Computed values

crystal; space group; case; theory; remark; theoretical band gap [eV]
Ag₂KSbSe₄; #121; (100) slab, 14.0 Å film; DFT-r2SCAN; doubtful: the cells may differ in a second way, such as a distortion that only some of them made, so their differences needn't come from the stated change; 0.78
Ca₆SeTe₅; #12; -; DFT-PBEsol; -; 1.39
PtCa₂P; #38; -; MS-B86bl; -; 0.00
TaCrC₂; #123; (110) slab, 8.6 Å film; DFT-r2SCAN; -; 0.00